According to r2SCAN+rVV10 with independent particles and HSE06's gap, at long wavelengths, BaS$_{2}$ [#140] has an IPA birefringence Δn(0) in the static limit of 0.174 and an independent-particle refractive index in the long-wavelength limit of 2.23.